First-principles data

At the DFT-r2SCAN level, an O atom (bonded to 1 In, 1 Ga and 1 Zn at 1.84 to 2.05 Å) in amorphous InGaZnO4 (defect-free, melt-quenched sample 3) (remark: such values missed their lab check; a learned potential made the glass) shows a ¹⁷O quadrupole coupling C_Q (eQV_zz/h) of 5.25 MHz and an asymmetry ηQ of the quadrupole coupling tensor of 0.16.